DFT results

Crystal, Symmetry, Functional, Remark, Compression modulus [GPa]
MgCd2ZnSe4, R3m, MACE-MPA-0 (machine-learned potential), -, 44
GaNbZrC, P-6m2, DFT-PBEsol, -, 166
Sc4La3GaO12, P-1, DFT-PBEsol, -, 137
In5N4P, R3m, DFT-PBEsol, -, 113
ordered In0.5Al0.5S, Cc, PET-OMAD-S (machine-learned potential), -, 34
CdZnPt2Sr, I-4m2, PET-OMAD-S (machine-learned potential), -, 92
CuYCaSi, F-43m, DFT-PBEsol, -, 67
TiHf2Li, P4/mmm, HISS, -, 64
ordered Ba0.75Sr0.25O2, Imm2, DFT-r2SCAN, -, 38
Bi3RbCs2Te2SSe3, P1, PET-OMat-S (machine-learned potential), -, 27
Sn7SSe5Te, R3m, DFT-PBEsol, -, 55
Cd2Hg2SeTe3, Fmm2, PET-OMAD-S (machine-learned potential), -, 43
InAgFr2Cl6, Fm-3m, DFT-PBEsol, -, 32
Lu2La4O9, P3m1, DFT-PBEsol, -, 132
RhYLiSb, F-43m, DFT-PBEsol, -, 107
BiNa2K, Fm-3m, PET-OMat-S (machine-learned potential), -, 16
Cd4MgTe2Se3, P1, PET-OMat-S (machine-learned potential), -, 40
V2Au, C2/m, DFT-HSE06, -, 181
Ni2MgB2, I4/mmm, DFT-PBEsol, -, 196
GaAsSiSe, P3m1, SevenNet-l3i5+D3(BJ) (machine-learned potential), -, 39
Ag3NbMg2, P4/mmm, DFT-PBEsol, -, 96
CuPdRhZr, Pmmm, PET-OMAD-S (machine-learned potential), -, 178
SnPbSi, P-3m1, DFT-HSE06, -, 44
Cd2N2SeS5, P1, rVV10, -, 41
Na2AsPS4, P1, DFT (LDA), -, 24
Cu2VTiGe4, P4mm, DFT-PBEsol, -, 139
PdCaGeSi2, I4mm, DFT-HSE06, -, 94
Nb5TaN6, R32, SevenNet-l3i5 (machine-learned potential), -, 338
ZnCaBa, P4/mmm, PET-MAD-S 1.6 (machine-learned potential), -, 19
Sc6Mg2C, Fm-3m, PET-OMAD-S (machine-learned potential), -, 56
Pt3NiTa6, Amm2, DFT-PBEsol, doubtful: it relaxed to a cell whose proportions differ from the given one's by over 8%, 236
ordered AlAs0.4Sb0.6, R-3m, DFT-PBEsol, -, 74